First-principles data

Q: What does TM give for FeRu3 [I4/mmm] (remark: not the ground state)?
A: The density of states within about 0.2 eV of the Fermi level is 1.172 states/eV per atom, the mean Fermi velocity is 3.937 10⁵ m/s, the spin polarisation near the Fermi level is 14.60 % and the largest spin moment on one atom is 1.960 μB.

Q: What does r2SCAN+SOC give for UMn4Al8 [I4/mmm] (remark: doubtful)?
A: The magnetic moment is 0.58 μB/atom.